Calculated properties

According to LAK on r2SCAN geometries, an O atom (neighbours Zn at 1.99 Å (which has 4 O), In at 2.04 Å (4 O), In at 2.10 Å (5 O); 2.31 Å from the defect) at an O vacancy (charge +2; the missing O was bonded to 2 In, 1 Ga and 1 Zn; nearest metals In at 2.3 Å, Zn at 2.4 Å, In at 2.4 Å, Ga at 2.7 Å and Zn at 3.2 Å) in amorphous InGaZnO4 (cooled at 3 K/ps) (remark: such values missed their lab check; a learned potential made the glass) has an oxygen-17 quadrupolar coupling C_Q of 6.43 MHz and an electric-field-gradient (EFG) asymmetry η of 0.18.